a shorted capacitor of wurtzite AlN (0001) between Ru(0001) electrodes, 8 cation planes thick, hcp Ru strained to fit the film, abrupt single-domain model, with 2/3 N added for each outermost cation at its top interface, polarized toward the top interface by r²SCAN+rVV10 (remark: not checked against measurements; includes any change in the interface's reconstruction) => excess-N formation energy E_f relative to the stoichiometric interface (μN from N2 at 0 K, uncorrected) -0.96 eV per N added